{"formula": "(101)-oriented alpha-cristobalite SiO2 with 4.9 Q3 Si-OH surface sites per nm²", "case": "loss peak (mostly the antisymmetric deformation of CH3 bonded to Si) in the infrared difference spectrum (after less before, reacting groups only, field normal to the surface, 20 cm-1 line width) of the step O-SiMe3* + HfCl4 → O-HfCl3* + SiMe3Cl (earlier: SiMe3(NMe2) binds at O-H and loses NMe2 as HNMe2), 1.6 nm² per periodic cell", "xc": "r2SCAN+rVV10", "remark": "not checked against measurements; the product may have lower forms", "equivalent single-line IR intensity of the bleach (peak-height basis, per cell) [km/mol]": 7.2}